Within DFT (r2SCAN), Al2SiS (space group I-42d) (at 300 K) is found to have an a-axis κ_ph within one 100 nm crystallite of 12 W m-1 K-1, a κ_L along b in a single 100 nm grain of 12 W m-1 K-1 and a lattice contribution to the thermal conductivity along c within one grain of size 100 nm of 11 W m-1 K-1.
Al1 Ge1 Se1 (space group R-3m) was studied in r2SCAN and r2SCAN+rVV10, where its highest longitudinal-optic (LO) polar mode frequency equals 416 cm⁻¹.